HgZn3S4 [Pm] was studied in PBE+D3, where its volume equals 21.3 Å³/atom. rock-salt calcium sulfide ((111) plane strained biaxially by +1.2%) was studied in GW (G0W0 from PBE), where its calculated bandgap energy equals 4.15 eV. As measured, unstrained CaS (Fm-3m) has a band gap of 4.4 eV.